Calculated properties

r2SCAN+rVV10 run on BPSG (Si28B6P4O75 model, Si:B:P = 14:3:2), reaction B-O + HCl → B-Cl + H-O of one molecule with one B-O bond, at one 1.38 Å bond picked as typical, with the attacked B bonded to 3 O, and the leaving O to 1 B and 1 P at an angle of 142° to the bond, in the product (remark: the glass is a bond-switching model) finished: QTAIM charge of the attacked B center = 2.34 e, q_Bader(leaving O) = -1.44 e, net atomic charge of the molecule's Cl from Bader analysis = -0.72 e, transferred-H Bader charge = 0.67 e
r2SCAN+rVV10 run on amorphous SiBCN with 8 at.% H (Si28B24N54C8H10 model), reaction B-C + HF → B-F + H-C of one molecule with one B-C bond, at one 1.61 Å bond picked as typical, with the attacked B bonded to 2 N and 1 C, and the leaving C to 1 B and 3 Si at angles of 102°, 110° and 132° to the bond, with the molecule beside it, before it reacts (remark: the glass is a bond-switching model) finished: QTAIM charge of the attacked B center = 2.18 e, q_Bader(leaving C) = -2.75 e, net atomic charge of the molecule's F from Bader analysis = -0.81 e, transferred-H Bader charge = 0.71 e